formula, method, remark, "harmonic ΔG_ads at 200 °C, 10 Pa [eV]", "harmonic ΔG_ads at 300 °C, 10 Pa [eV]", "harmonic ΔG_ads at 400 °C, 10 Pa [eV]"
NO adsorbate on Rh(100), optB88-vdW//rev-vdW-DF2, the same calculation in rev-vdW-DF2 missed its lab check on binding energies, -1.48, -1.23, -0.99
surface-bound Al(CH₂CHCH₂)I₂ on aluminum-terminated NiAl(100), r2SCAN+rVV10//rev-vdW-DF2, the same calculation in rev-vdW-DF2 missed its lab check on binding energies, -2.41, -2.09, -1.78